formula & symmetry & case & functional & result \\
\hline
gray tin (Sn) & - & -2% [110] uniaxial strain & LDA & density of states within about 0.2 eV of the Fermi level 0.087 states/eV per atom \\
L21 Cu$_{2}$ZnAl & No. 225 & - & PBEsol & density of states within about 0.2 eV of the Fermi level 0.175 states/eV per atom; mean Fermi velocity 13.95 10⁵ m/s; Drude plasma energy (mean over directions) 8.432 eV; resistivity times mean free path, ρλ (mean over directions) 9.524 10⁻¹⁶ Ω m² \\